Calculated properties

TaNbN (space group P3m1), (11-20) surface, 6.2 Å film; rev-vdW-DF2; work function 3.9 eV